{"formula": "monoclinic C5H6ClN3O3", "sg": "P21/c", "xc": "r2SCAN+rVV10", "mean Bader atomic volume of carbon [Å^3]": 9.3, "mean Bader atomic volume of hydrogen [Å^3]": 3.8, "mean Bader atomic volume of oxygen [Å^3]": 15.4, "mean Bader atomic volume of nitrogen [Å^3]": 11.7, "mean Bader atomic volume of chlorine [Å^3]": 28.4}
{"formula": "Ba3Al2S6", "sg": "C2/c", "xc": "r2SCAN+rVV10", "mean Bader atomic volume of barium [Å^3]": 27.2, "mean Bader atomic volume of aluminum [Å^3]": 5.0, "mean Bader atomic volume of sulfur [Å^3]": 33.7}
{"formula": "cubic MnCoRhGe", "sg": "F-43m", "xc": "r²SCAN", "mean Bader atomic volume of manganese [Å^3]": 10.0, "mean Bader atomic volume of cobalt [Å^3]": 11.6, "mean Bader atomic volume of rhodium [Å^3]": 16.3, "mean Bader atomic volume of germanium [Å^3]": 13.3}
{"formula": "orthorhombic AuSbO4", "sg": "Cmmm", "xc": "r2SCAN+rVV10", "mean Bader atomic volume of gold [Å^3]": 16.8, "mean Bader atomic volume of antimony [Å^3]": 9.4, "mean Bader atomic volume of oxygen [Å^3]": 14.1}
{"formula": "orthorhombic K2LiInP2", "sg": "Cmce", "xc": "r²SCAN", "mean Bader atomic volume of potassium [Å^3]": 22.8, "mean Bader atomic volume of lithium [Å^3]": 3.9, "mean Bader atomic volume of indium [Å^3]": 20.8, "mean Bader atomic volume of phosphorus [Å^3]": 39.6}
{"formula": "tetragonal La5PdCu2", "sg": "I4/mcm", "xc": "r²SCAN", "mean Bader atomic volume of lanthanum [Å^3]": 27.9, "mean Bader atomic volume of palladium [Å^3]": 33.4, "mean Bader atomic volume of copper [Å^3]": 24.4}
{"formula": "tetragonal Ca2LaTi2O7", "sg": "I4/mmm", "xc": "r2SCAN+U", "mean Bader atomic volume of calcium [Å^3]": 12.4, "mean Bader atomic volume of lanthanum [Å^3]": 17.6, "mean Bader atomic volume of titanium [Å^3]": 6.8, "mean Bader atomic volume of oxygen [Å^3]": 13.3}
{"formula": "K2TeBr6", "sg": "P4/mnc", "xc": "r2SCAN+rVV10", "mean Bader atomic volume of potassium [Å^3]": 23.3, "mean Bader atomic volume of tellurium [Å^3]": 19.3, "mean Bader atomic volume of bromine [Å^3]": 38.2}
{"formula": "monoclinic Ca13In14", "sg": "C2/m", "xc": "r²SCAN", "mean Bader atomic volume of calcium [Å^3]": 16.8, "mean Bader atomic volume of indium [Å^3]": 40.5}
{"formula": "ZnInF3", "sg": "Pm-3m", "xc": "r²SCAN", "mean Bader atomic volume of zinc [Å^3]": 8.6, "mean Bader atomic volume of indium [Å^3]": 22.8, "mean Bader atomic volume of fluorine [Å^3]": 12.8}
{"formula": "Au8Zn2Al", "sg": "C2/m", "xc": "r²SCAN", "mean Bader atomic volume of gold [Å^3]": 19.7, "mean Bader atomic volume of zinc [Å^3]": 11.2, "mean Bader atomic volume of aluminum [Å^3]": 6.1}
{"formula": "orthorhombic Y2RuGe", "sg": "Amm2", "xc": "r²SCAN", "mean Bader atomic volume of yttrium [Å^3]": 16.7, "mean Bader atomic volume of ruthenium [Å^3]": 28.8, "mean Bader atomic volume of germanium [Å^3]": 26.6}
{"formula": "SrAg2Al2", "sg": "I4/mmm", "xc": "r²SCAN", "mean Bader atomic volume of strontium [Å^3]": 19.7, "mean Bader atomic volume of silver [Å^3]": 27.9, "mean Bader atomic volume of aluminum [Å^3]": 17.9}
{"formula": "Mn2CrGeSe6", "sg": "R3", "xc": "r²SCAN", "mean Bader atomic volume of manganese [Å^3]": 11.3, "mean Bader atomic volume of chromium [Å^3]": 11.0, "mean Bader atomic volume of germanium [Å^3]": 16.0, "mean Bader atomic volume of selenium [Å^3]": 27.2}
{"formula": "MoMnPd4", "sg": "P4/mmm", "xc": "r²SCAN", "mean Bader atomic volume of molybdenum [Å^3]": 13.8, "mean Bader atomic volume of manganese [Å^3]": 10.9, "mean Bader atomic volume of palladium [Å^3]": 16.1}
{"formula": "monoclinic Ba2CaIn2As4", "sg": "C2/m", "xc": "r2SCAN+rVV10", "mean Bader atomic volume of barium [Å^3]": 28.6, "mean Bader atomic volume of calcium [Å^3]": 14.4, "mean Bader atomic volume of indium [Å^3]": 21.8, "mean Bader atomic volume of arsenic [Å^3]": 35.8}
{"formula": "orthorhombic Y2Ag2Ge3", "sg": "Cmcm", "xc": "r²SCAN", "mean Bader atomic volume of yttrium [Å^3]": 16.7, "mean Bader atomic volume of silver [Å^3]": 19.6, "mean Bader atomic volume of germanium [Å^3]": 23.2}
{"formula": "hexagonal SrNiCuSi", "sg": "P-6m2", "xc": "r²SCAN", "mean Bader atomic volume of strontium [Å^3]": 20.3, "mean Bader atomic volume of nickel [Å^3]": 17.2, "mean Bader atomic volume of copper [Å^3]": 17.1, "mean Bader atomic volume of silicon [Å^3]": 20.9}
{"formula": "orthorhombic Sr2RhIrIn4", "sg": "Amm2", "xc": "r²SCAN", "mean Bader atomic volume of strontium [Å^3]": 19.5, "mean Bader atomic volume of rhodium [Å^3]": 24.8, "mean Bader atomic volume of iridium [Å^3]": 27.8, "mean Bader atomic volume of indium [Å^3]": 25.5}
{"formula": "CaZrIr4", "sg": "F-43m", "xc": "r²SCAN", "mean Bader atomic volume of calcium [Å^3]": 11.4, "mean Bader atomic volume of zirconium [Å^3]": 14.1, "mean Bader atomic volume of iridium [Å^3]": 19.4}
{"formula": "Ba2HgBr6", "sg": "P21/c", "xc": "r2SCAN+rVV10", "mean Bader atomic volume of barium [Å^3]": 26.9, "mean Bader atomic volume of mercury [Å^3]": 21.0, "mean Bader atomic volume of bromine [Å^3]": 36.9}
{"formula": "orthorhombic Sr3RhSn2", "sg": "Pnma", "xc": "r²SCAN", "mean Bader atomic volume of strontium [Å^3]": 23.0, "mean Bader atomic volume of rhodium [Å^3]": 31.4, "mean Bader atomic volume of tin [Å^3]": 48.5}
{"formula": "monoclinic Be3Fe4Si3O12Se", "sg": "P2", "xc": "r2SCAN+U", "mean Bader atomic volume of beryllium [Å^3]": 1.4, "mean Bader atomic volume of iron [Å^3]": 12.5, "mean Bader atomic volume of silicon [Å^3]": 2.8, "mean Bader atomic volume of oxygen [Å^3]": 15.3, "mean Bader atomic volume of selenium [Å^3]": 36.3}
{"formula": "hexagonal Y3Mg3IrPdCu", "sg": "P-6", "xc": "r²SCAN", "mean Bader atomic volume of yttrium [Å^3]": 16.9, "mean Bader atomic volume of magnesium [Å^3]": 8.2, "mean Bader atomic volume of iridium [Å^3]": 39.4, "mean Bader atomic volume of palladium [Å^3]": 36.5, "mean Bader atomic volume of copper [Å^3]": 38.7}
{"formula": "monoclinic Sr3Au2As4", "sg": "C2/m", "xc": "r2SCAN+rVV10", "mean Bader atomic volume of strontium [Å^3]": 19.2, "mean Bader atomic volume of gold [Å^3]": 27.4, "mean Bader atomic volume of arsenic [Å^3]": 28.1}
{"formula": "rhombohedral Ca4Pu3RuN8", "sg": "R-3m", "xc": "r²SCAN", "mean Bader atomic volume of calcium [Å^3]": 11.9, "mean Bader atomic volume of plutonium [Å^3]": 15.9, "mean Bader atomic volume of ruthenium [Å^3]": 15.0, "mean Bader atomic volume of nitrogen [Å^3]": 14.0}
{"formula": "Zn2As2O7", "sg": "C2/c", "xc": "r²SCAN", "mean Bader atomic volume of zinc [Å^3]": 9.7, "mean Bader atomic volume of arsenic [Å^3]": 7.5, "mean Bader atomic volume of oxygen [Å^3]": 14.5}
{"formula": "monoclinic NiFeSe4", "sg": "C2/m", "xc": "r2SCAN+rVV10", "mean Bader atomic volume of nickel [Å^3]": 10.4, "mean Bader atomic volume of iron [Å^3]": 10.1, "mean Bader atomic volume of selenium [Å^3]": 22.8}
{"formula": "orthorhombic IrSbSe", "sg": "Pca21", "xc": "r²SCAN", "mean Bader atomic volume of iridium [Å^3]": 20.0, "mean Bader atomic volume of antimony [Å^3]": 19.9, "mean Bader atomic volume of selenium [Å^3]": 20.6}
{"formula": "LiSmO2", "sg": "P21/c", "xc": "r²SCAN", "mean Bader atomic volume of lithium [Å^3]": 2.9, "mean Bader atomic volume of samarium [Å^3]": 15.1, "mean Bader atomic volume of oxygen [Å^3]": 14.6}
{"formula": "orthorhombic Li2AgBrCl2", "sg": "Cmc21", "xc": "r²SCAN", "mean Bader atomic volume of lithium [Å^3]": 3.7, "mean Bader atomic volume of silver [Å^3]": 23.8, "mean Bader atomic volume of bromine [Å^3]": 38.7, "mean Bader atomic volume of chlorine [Å^3]": 35.2}
{"formula": "CaAlIrO6", "sg": "P-31c", "xc": "r²SCAN", "mean Bader atomic volume of calcium [Å^3]": 12.2, "mean Bader atomic volume of aluminum [Å^3]": 3.1, "mean Bader atomic volume of iridium [Å^3]": 10.2, "mean Bader atomic volume of oxygen [Å^3]": 13.9}